Simulation summary

| Compound | Space group | Case | Theory | Remark | Result |
|---|---|---|---|---|---|
| Ba3MgSb2O9 | P63/mmc | Sb vacancy | r²SCAN with HSE06 band edges | - | N_unpaired (q = +3) 2 |
| CaAlSiO4F | C2/c | O on F's site | r²SCAN with HSE06 band edges | - | N_unpaired (q = 0) 1; N_unpaired (q = -1) 0.00 |
| Na2Li(NH2)3 | P4_2/m, No. 84 | H vacancy, site 8k at 0.24 0.31 0.43 | r²SCAN with HSE06 band edges | - | N_unpaired (q = +3) 0.00; N_unpaired (q = +2) 1; N_unpaired (q = +1) 0.00 |
| BaPd(PO4)2 | C2/m, No. 12 | O vacancy, site 4i at 0.32 0 0.88 | r²SCAN with HSE06 band edges | further charges may be stable | N_unpaired (q = 0) 2 |
| CaZr(SO4)3 | R3c, No. 161 | Ca self-interstitial | r²SCAN with HSE06 band edges | further charges may be stable | N_unpaired (q = 0) 2 |
| Cs2PtC2 | P-3m1 | Al on C's site | r²SCAN with HSE06 band edges | - | N_unpaired (q = +1) 2 |
| La5O2NS4 | C2/m, No. 12 | O on the N site | r²SCAN with HSE06 band edges | further charges may be stable | N_unpaired (q = +1) 0.00; N_unpaired (q = 0) 1 |
| yttrium aluminum nitride (YAl3N4) | Cm, No. 8 | N on the Al site, site 2a at 0.75 0 0.41 | r²SCAN with HSE06 band edges | - | N_unpaired (q = +2) 0.00 |
| Na2HfSi2O7 | P-1, No. 2 | Hf vacancy | r²SCAN with HSE06 band edges | - | N_unpaired (q = +2) 2 |
| lithium tantalum niobium oxide (Li4TaNb3O12) | R3, No. 146 | Li on the Nb site, site 3a at 0 0 0.11 | r²SCAN with HSE06 band edges | further charges may be stable | N_unpaired (q = +2) 0.00 |
| chromatite (CaCrO4) | - | O vacancy | r²SCAN with HSE06 band edges | further charges may be stable | N_unpaired (q = +2) 0.00 |
| BaTe4O9 | C2/c, No. 15 | vanadium on the Te site, site 8f at 0.11 0.17 0.28 | r²SCAN with HSE06 band edges | - | N_unpaired (q = -1) 0.00 |
| CaGe4O9 | C2, No. 5 | Sb on the Ge site, site 2a at 0 0.69 0 | r²SCAN with HSE06 band edges | - | N_unpaired (q = +1) 0.00; N_unpaired (q = 0) 1; N_unpaired (q = -1) 0.00 |
| β-MgMoO4 | C2/m, No. 12 | Mg self-interstitial | r²SCAN with HSE06 band edges | further charges may be stable | N_unpaired (q = 0) 2 |
| copper aluminum telluride (CuAlTe2) | I-42d, No. 122 | vanadium on the Cu site | r²SCAN+rVV10 with HSE06 band edges | - | N_unpaired (q = +2) 2; N_unpaired (q = +1) 3; N_unpaired (q = 0) 4; N_unpaired (q = -1) 5 |
| Ba3(BO3)As | P6_3/mmc, No. 194 | Fe on the Ba site, site 2b at 0 0 0.25 | r²SCAN with HSE06 band edges | - | N_unpaired (q = 0) 4; N_unpaired (q = -1) 3; N_unpaired (q = -2) 2 |
| Nb2MoO8 | P1 | interstitial Mo | r²SCAN with HSE06 band edges | - | N_unpaired (q = +2) 0.00 |
| scheelite-type SrMoO4 | I41/a | Sr vacancy | r²SCAN with HSE06 band edges | further charges may be stable | N_unpaired (q = +2) 0.00 |
| zirconium fluoride (ZrF4) | P2_1/c, No. 14 | Nb on the Zr site | r²SCAN with HSE06 band edges | - | N_unpaired (q = -1) 2 |
| lithium titanium oxide (Li2Ti6O13) | C2/m, No. 12 | Al on the Ti site, site 4i at 0.23 0 0.77 | r²SCAN with HSE06 band edges | further charges may be stable | N_unpaired (q = -1) 0.00 |
| Zr2WO4(PO4)2 | Pbcn, No. 60 | W vacancy | r²SCAN with HSE06 band edges | - | N_unpaired (q = +2) 2 |
| 2H-MoTe2 | P6_3/mmc, No. 194 | Te on the Mo site | r²SCAN+rVV10 with HSE06 band edges | - | N_unpaired (q = -2) 0.00 |
| zirconium rhodium antimonide (ZrRhSb) | F-43m, No. 216 | N on the Sb site | r²SCAN with HSE06 band edges | - | N_unpaired (q = -4) 2 |
| Y2(CO3)3 | I2_13, No. 199 | O self-interstitial | r²SCAN with HSE06 band edges | - | N_unpaired (q = -1) 1 |
| Ba2Nb2O7 | Cmc21 | interstitial O | r²SCAN with HSE06 band edges | - | N_unpaired (q = +2) 0.00 |
| barium titanium sulfide (Ba2TiS4) | P2_1/m, No. 11 | Nb on the Ti site | r²SCAN+rVV10 with HSE06 band edges | further charges may be stable | N_unpaired (q = -1) 2 |
| yttrium aluminum oxide (Y3AlO6) | Cmc2_1, No. 36 | Y self-interstitial | r²SCAN with HSE06 band edges | - | N_unpaired (q = -1) 2 |
| cubic BaZrO3 | Pm-3m, No. 221 | Zr vacancy | r²SCAN with HSE06 band edges | - | N_unpaired (q = +4) 2 |
| dzharkenite (FeSe2) | - | Se vacancy | r²SCAN with HSE06 band edges | - | N_unpaired (q = +2) 2 |
| sulvanite (Cu3VS4) | - | Cu self-interstitial | r²SCAN with HSE06 band edges | - | N_unpaired (q = -1) 2 |
| BaTi5O11 | P21/c | interstitial O | r²SCAN with HSE06 band edges | further charges may be stable | N_unpaired (q = +2) 2 |